Simulation summary

Q: What does HSE06 ΔSCF on r2SCAN+rVV10 geometries give for an O atom (in BClHO; bonded to H and B; accepting an H bond from O, donating an H bond to O) of the adsorbed product of the step O-BCl2* + H2O → O-BCl(OH)* + HCl (earlier: BCl3 binds at O-H and loses Cl as HCl) on hydroxylated α-cristobalite SiO₂(101) (single silanols, 4.9 OH/nm²) (at a coverage of 0.61/nm²) (remark: its lab check passed, but had no case like this; the product may have lower forms)?
A: The O 1s binding energy (referenced to the vacuum level of the adsorbate-free surface, calibrated to one measured line) is 538.78 eV and the ΔE_B(O 1s) relative to the substrate line is 0.83 eV.

Task: estimate the PBEsol ΔSCF on r2SCAN+rVV10 geometries result for a surface O atom (bonded to 3 Hf; 3.9 Å below the adsorbate-free surface's top heavy atom) beside reacted HCl (split into Cl (on Hf) and H (on O)) on a-HfO₂ (6.7 OH/nm²) (at a coverage of 0.84/nm²) (remark: its lab check passed, but had no case like this; one small patch, and a learned potential made the glass; other products may be lower).
Answer: O 1s binding energy (referenced to the vacuum level of the adsorbate-free surface, calibrated to one measured line) 534.40 eV and ΔE_B(O 1s) relative to the substrate line -0.11 eV

Task: estimate the r2SCAN ΔSCF on r2SCAN+rVV10 geometries result for a surface O atom (bonded to H and Ga, and to W of the adsorbate; donating an H bond to O; 1.4 Å below the adsorbate-free surface's top heavy atom) beside the adsorbed product of the step O-H* + WF6 → O-WF5* + HF on a-InGaZnO₄ (6.9 OH/nm²) (at a coverage of 0.86/nm²) (remark: its lab check passed, but had no case like this; one small patch, and a learned potential made the glass; the surface is metastable, as it has a lower form; the product may have lower forms).
Answer: O 1s binding energy (referenced to the vacuum level of the adsorbate-free surface, calibrated to one measured line) 537.15 eV, ΔE_B(O 1s) relative to the substrate line 2.60 eV, O 1s XPS shift due to initial-state effects, measured from the substrate's own peak 1.48 eV and final-state relaxation term in BE(O 1s) − BE(substrate O 1s) 1.12 eV

Task: estimate the HSE06 ΔSCF on r2SCAN+rVV10 geometries result for a surface O atom (bonded to H and Al, and to Si of the adsorbate; donating an H bond to I; 0.3 Å below the adsorbate-free surface's top heavy atom) beside reacted SiI4 (split into I3Si (on O) and I (with no bond to the surface)) on amorphous Al2O3 with 7.2 OH per nm² (coverage 0.90 per nm²) (remark: its lab check passed, but had no case like this; one small patch, and a learned potential made the glass; the surface is metastable, as it has a lower form; other products may be lower).
Answer: O 1s binding energy (referenced to the vacuum level of the adsorbate-free surface, calibrated to one measured line) 538.02 eV and ΔE_B(O 1s) relative to the substrate line 2.03 eV

Task: estimate the PBEsol ΔSCF on r2SCAN+rVV10 geometries result for an O atom (in CO; bonded to C) of the adsorbed product of the step Ru(dmbd)(CO)3 → Ru(dmbd)(CO)2* + CO* (dmbd = 2,3-dimethylbutadiene) on clean (100)-oriented TiN surface (at a coverage of 0.86/nm²) (remark: its lab check passed, but had no case like this; the product may have lower forms).
Answer: O 1s core-level binding energy (CLBE, Fermi-level reference, aligned to one measured peak) 532.98 eV

Q: What does r2SCAN ΔSCF on r2SCAN+rVV10 geometries give for an O atom (in O2; bonded to O, and to Ge of the surface; one of 2 alike) of reacted O3 (split into O (on Ge) and O2 (on Ge)) on bare Ge(100), with buckled dimers (p(2×2)) (coverage 0.78 per nm²) (remark: other products may be lower; less sure, as electrons probably drifted into a level that the hole pulls down)?
A: The O 1s binding energy (referenced to the vacuum level of the adsorbate-free surface, calibrated to one measured line) is 536.10 eV.

Q: What does r2SCAN ΔSCF on r2SCAN+rVV10 geometries give for a surface O atom (bonded to H and 3 Zn; level with the adsorbate-free surface's top heavy atom) beside the adsorbed product of the step OH* + aniline → NHPh* + H2O on hydroxylated wurtzite ZnO(0001) (5.6 bridging OH/nm²) (at a coverage of 0.92/nm²) (remark: the slab has an unscreened polarization field; the slab's own field lowers the top's lines by roughly 0.2 eV against the substrate's; the product may have lower forms)?
A: The O 1s binding energy (referenced to the vacuum level of the adsorbate-free surface, calibrated to one measured line) is 534.27 eV, the ΔE_B(O 1s) relative to the substrate line is 1.00 eV and the O 1s XPS shift due to initial-state effects, measured from the substrate's own peak is 0.04 eV.

Q: What does PBEsol ΔSCF on r2SCAN+rVV10 geometries give for an O atom (bonded to N, and to 2 Mo of the surface) of intact adsorbed NO on bare Mo(110) (coverage 0.89 per nm²)?
A: The O 1s core-level binding energy (CLBE, Fermi-level reference, aligned to one measured peak) is 531.57 eV.

Q: What does HSE06 ΔSCF give for the mean line of the regular O atoms inside the amorphous SiO2 in a stack of model 2 of the SiO₂/Si(110) interface (remark: one small model of the interface)?
A: The O 1s BE (vs. Si VBM, calibrated to one measured peak) is 532.17 eV.

Q: What does r2SCAN ΔSCF on r2SCAN+rVV10 geometries give for an O atom (bonded to Mo, and to Ru of the surface; one of 2 alike) of intact adsorbed MoO2Cl2 on bare Ru(0001) (coverage 0.99 per nm²) (remark: its lab check passed, but had no case like this; partly dissociated, with a bond stretched by over 18%; at best metastable, as a reacted form is lower)?
A: The O 1s core-level binding energy (CLBE, Fermi-level reference, aligned to one measured peak) is 529.79 eV.

Q: What does HSE06 ΔSCF on r2SCAN+rVV10 geometries give for an O atom (in Cl2MoO2; bonded to Mo, and to Si of the surface) of reacted MoO2Cl2 (inserted into a surface Si-Si bond) on OH/H-terminated Si(100)-(2×1) (one of each per dimer, all OH on the same side of the dimer row) (at a coverage of 0.85/nm²) (remark: its lab check passed, but had no case like this; other products may be lower; less sure, as electrons probably drifted into a level that the hole pulls down)?
A: The O 1s binding energy (referenced to the vacuum level of the adsorbate-free surface, calibrated to one measured line) is 535.78 eV.

Q: What does PBEsol ΔSCF on r2SCAN+rVV10 geometries give for an O atom (bonded to C; one of 5 alike) of intact adsorbed Mo(CO)6 on hydroxylated (1̄11) surface of monoclinic ZrO₂ with 4.5 bridging OH groups per nm² (at a coverage of 0.75/nm²) (remark: its lab check passed, but had no case like this)?
A: The O 1s binding energy (referenced to the vacuum level of the adsorbate-free surface, calibrated to one measured line) is 539.16 eV and the ΔE_B(O 1s) relative to the substrate line is 4.33 eV.

Task: estimate the r2SCAN ΔSCF on r2SCAN+rVV10 geometries result for an O atom (in C5CrO5; bonded to C, and to Ru of the surface; one of 2 alike) of reacted Cr(CO)6 (split into C5CrO5 (on Al and Ru) and CO (on Al and Ru)) on bare RuAl(110) (coverage 1.00 per nm²) (remark: its lab check passed, but had no case like this; other products may be lower).
Answer: O 1s core-level binding energy (CLBE, Fermi-level reference, aligned to one measured peak) 530.74 eV